Calculated properties

* cubic Cd4Se3S (space group Pm-3m), +2% biaxial strain in the (001) plane, other dimensions held: rSCAN (remark: doubtful) density of states within about 0.2 eV of the Fermi energy 0.043 states/eV per atom
* cubic SnTe2 (space group Fd-3m): HSE03 calculated energy gap 0.00 eV
* tetragonal LuYAu2Bi4 (space group P4mm): MACE-MPA-0 (machine-learned potential) (remark: without LO-TO splitting) highest optical phonon frequency at Γ 118 cm⁻¹
* monoclinic W2Mo2S7Se (space group Pm): GFN1-xTB (tight binding) effective mass of electrons 0.78 m_0
* monoclinic Li4YTaO6 (space group C2), +2.4% uniaxial strain along [100]: revPBE effective mass of electrons 0.88 m_0
* clinopyroxene MgGeO3 (space group C2/c), at 1.5 GPa: TPSS effective mass of electrons 0.34 m_0
* trigonal W4S5Se3 (space group P3m1): LDA harmonic average of the effective mass of holes over crystal directions 0.945 m_0
* tetragonal ZrHfO4 (space group P-4m2): r²SCAN (remark: doubtful: it includes the strain energy of another functional's geometry) E_f -3.73 eV/atom
* FeNiO2 (space group C2/m): PBE unit-cell edge length a 5.359 Å, b-axis length 2.905 Å, ρ_calc 6.341 g cm⁻³, conventional unit cell angle β 107.1 °, maximum first-shell O–neighbour separation r_max 2.156 Å
* PtP2SnSe6 (space group C2), +0.5% uniaxial strain along [001]: PBE harmonic average of the effective mass of holes over crystal directions 1.991 m_0
* monoclinic Sb2S3 (space group C2/m): PBE+D3(BJ) calculated minimum vertical band gap 0.867 eV; vs lab value: Sb2S3 (Pnma): smallest direct gap = 1.72 eV (single crystal, direct, optical absorption)
* hexagonal VB2: LDA density of states within about 0.2 eV of the Fermi energy 0.384 states/eV per atom, average Fermi velocity 5.125 10⁵ m/s
* CrI3, sheet: PW91 net spin moment 0.75 μB/atom
* trigonal GeSi3C3Sn (space group P3m1): PBE+D3(BJ) E_f 0.29 eV/atom
* MnSb2Se2Te2, sheet: HSE06 calculated energy gap 1.05 eV
* trigonal Mn2ZnTe3 (space group P-3m1), -1.5% uniaxial strain along [0001], other dimensions held: PBEsol calculated energy gap 0.00 eV
* GaAs, +0.75% biaxial strain in the (110) plane: LDA lowest optical-branch frequency at the BZ center (negative for an imaginary mode) 266.8 cm⁻¹
* orthorhombic PdCu5Sn2 (space group Pmm2): PBE calculated energy gap 0.00 eV
* cubic RuGe (space group Pm-3m): MACE-MPA-0 (machine-learned potential) volume per atom 13.8 Å³ per atom
* monoclinic Zr4AlSiC2 (space group Pm), at 20 GPa: LDA density of states within about 0.2 eV of the Fermi energy 0.280 states/eV per atom
* BaSrAu10 (space group P6/mmm), +0.8% uniaxial strain along [0001]: WC (remark: doubtful: it includes the strain energy of another functional's geometry) elastic strain energy 0.202 meV atom⁻¹
* monoclinic Pt3PdGe2Si2 (space group Pm), +1.6% uniaxial strain along [100]: r²SCAN unit-cell edge length a 5.786 Å, b-axis length 3.606 Å, unit-cell parameter c 6.066 Å, ρ_calc 11.72 g cm⁻³, average nearest-neighbor distance 2.438 Å, min. Pd–1NN distance 2.477 Å
* hexagonal SrFBr (space group P6_3/mmc): PBE E_f -3.06 eV/atom
* trigonal MgCd2ZnS4 (space group P3m1): PBEsol volume per atom 22.8 Å³ per atom
* orthorhombic KScNb2O6 (space group Amm2): MACE-MPA-0 (machine-learned potential) (remark: without LO-TO splitting) highest optical phonon frequency at Γ 611 cm⁻¹
* orthorhombic MnFeCo2Ni4 (space group Pmm2): MACE-MPA-0 (machine-learned potential) E_f -0.05 eV/atom
* Be2Zn2STe3 (space group Cm), +2% biaxial strain in the (001) plane: MACE-MPA-0 (machine-learned potential) elastic strain energy 5.331 meV atom⁻¹, half-trace of the in-plane stress tensor (compression negative) 1.782 GPa
* orthorhombic Fe4Co3Ni (space group Cmmm), +1.5% uniaxial strain along [010]: PBE unit-cell edge length a 5.638 Å, b-axis length 11.44 Å, unit-cell parameter c 2.857 Å, ρ_calc 8.273 g cm⁻³, average nearest-neighbor distance 2.460 Å, min. Ni–1NN distance 2.477 Å
* monoclinic SnSiO4 (space group C2), +2.4% biaxial strain in the (010) plane: GW (G₀W₀@PBE) calculated minimum vertical band gap 4.722 eV
* trigonal Cu2InAlO4 (space group P-3m1), -1% biaxial strain in the (10-10) plane: PET-OMAD-S+D3(BJ) (machine-learned potential) elastic strain energy 2.532 meV atom⁻¹, half-trace of the in-plane stress tensor (compression negative) -3.532 GPa
* hexagonal MoSSe (space group P-6m2), -0.8% biaxial strain in the (0001) plane: PBE+D3(BJ) (remark: doubtful) static dielectric constant 14.1
* rhombohedral GePbCSn (space group R3m): PBEsol density of states within about 0.2 eV of the Fermi energy 0.425 states/eV per atom